DFT results

monoclinic V₈CrFe₃ (C2/m) (fixed V₈CrW₃ cell) was studied in r2SCAN (remark: doubtful: the cells may be in different spin or electronic states, so their differences needn't come from the stated change), where its density of states within about 0.4 eV of the Fermi level equals 1.059 states/eV per atom, its spin polarisation near the Fermi level equals 23.20 % and its largest spin moment on one atom equals 2.390 μB.
carbon dioxide-III (Cmce) was studied in r2SCAN, where its theoretical smallest direct gap equals 7.613 eV.
Within PBEsol, Ta2Nb2Ru5 (Immm) (remark: without LO-TO splitting) is found to have a top optical phonon of 236 cm-1.
Within LAK, Mg6Pd2AlGa (Pmm2) is found to have a density of states within about 0.2 eV of the Fermi level of 0.335 states/eV per atom.
orthorhombic Ru₂AgCu₃ (Amm2) was studied in rMS-RPBEl, where its density of states within about 0.2 eV of the Fermi level equals 1.123 states/eV per atom.
orthorhombic Sn₃GeO₈ (Immm) (-0.8% biaxial strain parallel to (001)) was studied in MACE-MPA-0 (machine-learned potential), where its volume equals 12 Å³/atom.
tetragonal zirconium titanate (P4̄2₁m) ([001] axis strained uniaxially by +2%) was studied in LDA, where its volume equals 11 Å³/atom.
Within DD-PBE0, hexagonal InAl₁₁O₁₇ (P6₃/mmc) ((101̄0) biaxial strain, ε∥ = +2%, ε⊥ = 0) is found to have a theoretical band gap of 6.0 eV.